Task: estimate the DFT (r2SCAN) result for VFe₃Se₄ (space group P-43m, #215) (remark: doubtful).
Answer: V/N 22.3 Å3/atom